Simulation summary

compound  case  method  remark  result
aqueous conversion of [CeF5(H2O)2]⁻ (pentagonal bipyramidal, singlet) to [CeF5(H2O)]⁻ (octahedral, singlet)  balanced by liquid water  LC-ωPBE-D3(BJ)/SMD//B3LYP-D4 with no outer waters  not checked against measurements  standard Gibbs energy change at 25 °C -17.8 kJ/mol
CH2 adsorbed on the Si/Ti-terminated Ti5Si3(0001) surface  -  rev-vdW-DF2  this method missed its lab check; the program warned about an electronic state  formation energy (against CH4(g) and H2(g)) -0.05 eV
P at the Σ19 symmetric tilt grain boundary of bcc Mo with boundary plane (116) and tilt axis [1-10]  one solute atom per 0.61 nm²  PBEsol  the same calculation in r2SCAN missed its lab check  segregation energy from a substitutional site in bulk Mo (negative if bound) (most stable site) -2.38 eV
gas-phase dissociative electron attachment e⁻ + SiH3(iPr) → SiH2(iPr) + H⁻  -  ωB97M-V//ωB97X-D3(BJ)  not checked against measurements  thermochemical threshold energy at 0 K 3.20 eV